Calculated properties

Task: estimate the r²SCAN result for the gadolinium manganese germanide GdMnGe (space group No. 62).
Answer: plasma frequency 0.98 eV, rms Fermi velocity ⟨v_F²⟩^(1/2) 1.21 ×10⁵ m/s, λ × ρ0 69.8 ×10⁻¹⁶ Ω m², lowest Drude plasma frequency 0.51 eV, largest principal value of ωp 1.25 eV and ρλ product along the best axis 48.0 ×10⁻¹⁶ Ω m²

Q: What does r²SCAN give for LaIr4Sn6 (space group I-42m)?
A: The plasma frequency is 2.82 eV, the rms Fermi velocity ⟨v_F²⟩^(1/2) is 4.61 ×10⁵ m/s, the λ × ρ0 is 32.7 ×10⁻¹⁶ Ω m², the lowest Drude plasma frequency is 1.31 eV, the largest principal value of ωp is 3.33 eV and the ρλ product along the best axis is 24.1 ×10⁻¹⁶ Ω m².

Q: What does r²SCAN give for ThGeS (space group No. 139)?
A: The plasma frequency is 4.44 eV, the rms Fermi velocity ⟨v_F²⟩^(1/2) is 8.57 ×10⁵ m/s, the λ × ρ0 is 22.8 ×10⁻¹⁶ Ω m², the lowest Drude plasma frequency is 1.24 eV, the largest principal value of ωp is 5.36 eV and the ρλ product along the best axis is 15.8 ×10⁻¹⁶ Ω m².

Q: What does r²SCAN give for the protactinium manganese iron phosphide PaMnFeP2 (space group No. 119)?
A: The plasma frequency is 1.57 eV, the rms Fermi velocity ⟨v_F²⟩^(1/2) is 1.83 ×10⁵ m/s, the λ × ρ0 is 37.9 ×10⁻¹⁶ Ω m², the lowest Drude plasma frequency is 1.42 eV, the largest principal value of ωp is 1.83 eV and the ρλ product along the best axis is 29.4 ×10⁻¹⁶ Ω m².

Q: What does r²SCAN give for Th2Hg (space group I4/mcm)?
A: The plasma frequency is 3.97 eV, the rms Fermi velocity ⟨v_F²⟩^(1/2) is 4.06 ×10⁵ m/s, the λ × ρ0 is 13.8 ×10⁻¹⁶ Ω m², the lowest Drude plasma frequency is 3.69 eV, the largest principal value of ωp is 4.49 eV and the ρλ product along the best axis is 11.7 ×10⁻¹⁶ Ω m².

Task: estimate the r²SCAN result for Zr2NiGa2 intermetallic (space group No. 12).
Answer: plasma frequency 2.96 eV, rms Fermi velocity ⟨v_F²⟩^(1/2) 2.75 ×10⁵ m/s, λ × ρ0 17.7 ×10⁻¹⁶ Ω m², lowest Drude plasma frequency 2.36 eV, largest principal value of ωp 3.27 eV and ρλ product along the best axis 15.1 ×10⁻¹⁶ Ω m²

Q: What does r²SCAN give for the titanium niobium silicide Ti3Nb3Si4 (space group No. 38)?
A: The plasma frequency is 2.81 eV, the rms Fermi velocity ⟨v_F²⟩^(1/2) is 3.85 ×10⁵ m/s, the λ × ρ0 is 25.1 ×10⁻¹⁶ Ω m², the lowest Drude plasma frequency is 2.28 eV, the largest principal value of ωp is 3.62 eV and the ρλ product along the best axis is 15.6 ×10⁻¹⁶ Ω m².

Q: What does r²SCAN give for Ni2IrPd intermetallic (space group No. 166)?
A: The plasma frequency is 5.51 eV, the rms Fermi velocity ⟨v_F²⟩^(1/2) is 4.30 ×10⁵ m/s, the λ × ρ0 is 7.97 ×10⁻¹⁶ Ω m², the lowest Drude plasma frequency is 4.24 eV, the largest principal value of ωp is 6.04 eV and the ρλ product along the best axis is 6.67 ×10⁻¹⁶ Ω m².